First-principles data

SiO$_2$ on a 4H-SiC(11$\bar{2}$0) substrate, Si atom (bonded to 3 C at 1.87 to 1.93 Å and 1 Si at 2.44 Å; 2.1 Å from the defect's centre; 0.7 Å into the 4H-SiC from the interface) at an O vacancy with added H (charge +1; 0.7 Å into the amorphous SiO2 from the interface) in a stack
functional: r2SCAN ΔSCF on HSE06 geometries
remark: atoms' shifts narrowly missed their lab check; one small model of the interface; the passivant doesn't stay bonded at the defect; the frozen core made Si's shifts 12% too large in test molecules
Si 2p core-level shift relative to the same atom in the defect-free structure: 0.07 eV

SiO$_2$/Si(110), Si atom (bonded to 2 O at 1.61 to 1.62 Å and 2 Si at 2.31 to 2.35 Å; bonded to the added O; 0.9 Å into the Si from the interface) at interstitial O (charge 0; 0.3 Å into the Si from the interface) in a stack
functional: r2SCAN ΔSCF on HSE06 geometries
remark: atoms' shifts narrowly missed their lab check; one small model of the interface; the frozen core made Si's shifts 12% too large in test molecules
Si 2p XPS chemical shift from the mean binding energy inside the defect-free silicon: 1.49 eV